Simulation summary

* Al₂SeS (No. 187): PBE+D3(BJ) lowest optical phonon frequency at Γ (imaginary shown as negative) 25.83 cm⁻¹, average high-frequency dielectric constant 6.412
* ZnPbAl (No. 99): SevenNet-0 (machine-learned potential) lowest optical phonon frequency at Γ (imaginary shown as negative) 21.37 cm⁻¹
* Hg₅S₃SeTe (No. 160): Stillinger-Weber (force field) lowest optical phonon frequency at Γ (imaginary shown as negative) 26.57 cm⁻¹
* ScAlN₂ (No. 12): PBEsol lowest optical phonon frequency at Γ (imaginary shown as negative) 193.8 cm⁻¹
* Al₂PSb (No. 156), at p = 3 GPa: PET-MAD-S 1.6 (machine-learned potential) lowest optical phonon frequency at Γ (imaginary shown as negative) 71.32 cm⁻¹
* Ta2Nb3C2N3 (Amm2): MACE-MPA-0 (machine-learned potential) lowest optical phonon frequency at Γ (imaginary shown as negative) 60.74 cm⁻¹
* LiCaP (P-62m): PBEsol lowest optical phonon frequency at Γ (imaginary shown as negative) 149.9 cm⁻¹
* WSeTe, free-standing 2D crystal: PBE lowest optical phonon frequency at Γ (imaginary shown as negative) 137.7 cm⁻¹
* rutile SnO2 (P42/mnm): r2SCAN lowest optical phonon frequency at Γ (imaginary shown as negative) 117.8 cm⁻¹
* monoclinic NiP2 (C2/c): LDA lowest optical phonon frequency at Γ (imaginary shown as negative) 89.31 cm⁻¹
* In₂AlN₂As (No. 156): PBEsol lowest optical phonon frequency at Γ (imaginary shown as negative) 24.81 cm⁻¹
* Au4In (P-6m2): PET-OMat-S (machine-learned potential) (remark: doubtful: it relaxed to a cell whose proportions differ from the given one's by over 8%) lowest optical phonon frequency at Γ (imaginary shown as negative) 17.55 cm⁻¹
* CSi₇ (No. 38): r2SCAN lowest optical phonon frequency at Γ (imaginary shown as negative) 106.0 cm⁻¹
* In₂PAs (No. 115), (110) biaxial strain, ε = +2%: PW91 lowest optical phonon frequency at Γ (imaginary shown as negative) 54.92 cm⁻¹
* TiC₂O₆ (No. 5): SevenNet-l3i5 (machine-learned potential) lowest optical phonon frequency at Γ (imaginary shown as negative) 82.27 cm⁻¹
* HfW₃C₄ (No. 215): PET-OMAD-S (machine-learned potential) lowest optical phonon frequency at Γ (imaginary shown as negative) 84.23 cm⁻¹
* WMoS2Te2 (P-6m2): LDA lowest optical phonon frequency at Γ (imaginary shown as negative) 27.50 cm⁻¹
* SiGe (No. 51): LDA lowest optical phonon frequency at Γ (imaginary shown as negative) 101.1 cm⁻¹
* Ag₂BiGaO₄ (No. 164): MACE-MPA-0 (machine-learned potential) lowest optical phonon frequency at Γ (imaginary shown as negative) 28.80 cm⁻¹
* gallium(III) nitride (GaN): LDA lowest optical phonon frequency at Γ (imaginary shown as negative) 140.0 cm⁻¹, average high-frequency dielectric constant 5.642, direction-averaged n(0) 2.375, birefringence n∥ − n⊥ relative to the optic axis 0.038 [lab value: electronic permittivity 5.35, refractive index 2.4 (hexagonal)]
* NaScO₂ (No. 141), at p = 3 GPa: PBEsol lowest optical phonon frequency at Γ (imaginary shown as negative) 135.3 cm⁻¹, average high-frequency dielectric constant 4.229, direction-averaged n(0) 2.056, birefringence n∥ − n⊥ relative to the optic axis 0.008
* BiSbS3 (R3m): PBE+D3 lowest optical phonon frequency at Γ (imaginary shown as negative) 50.44 cm⁻¹
* hexagonal close-packed zinc, +2% strain along [0001], no Poisson relaxation: PBEsol lowest optical phonon frequency at Γ (imaginary shown as negative) 70.80 cm⁻¹
* ε-indium monoselenide (No. 187): PET-OMat-S+D3(BJ) (machine-learned potential) lowest optical phonon frequency at Γ (imaginary shown as negative) 19.34 cm⁻¹